Calculated properties

- gaseous WO: PBE0-D3(BJ) (remark: spin-orbit coupling is treated only roughly; a ground state's spin is unsure) energy of the broken-symmetry singlet relative to the triplet 28.7 kJ/mol
- single Mg atom on suspended single-layer 1T-SnS₂ with one V_S in the top face: r2SCAN+rVV10 (remark: not checked against measurements; a trap on the path costs more to leave; from below, a trap on the path costs more to leave) barrier to pass through the sheet from where it lands (from above) 0.67 eV, barrier to pass through the sheet from where it lands (from below) 1.29 eV